TASK predicts that C on O's site with added H near the interface of amorphous Al2O3 on amorphous InGaZnO4 (6.3 Å into the amorphous InGaZnO4 from interface 2) (remark: one site in one model; one charge is only metastable; the passivant doesn't stay bonded at the defect; includes a wider rearrangement of the stack; an unsure charge correction; the same calculation in HSE06 missed its lab check) has a transition level above valence band of amorphous InGaZnO4 (+5/+4) of 4.90 eV.

r²SCAN gives C_O near the a-SiO₂/a-InGaZnO₄ interface (at a depth of 2.5 Å in amorphous InGaZnO₄ from interface 2) (remark: one site in one model; a metastable level in HSE06; the glass itself may hold the carrier; includes a wider rearrangement of the stack; its depth differs with its charge; the same calculation in HSE06 missed its lab check) a transition level above valence band of amorphous InGaZnO4 (+1/0) of 1.39 eV and a transition level above valence band of amorphous InGaZnO4 (-1/-2) of 1.03 eV.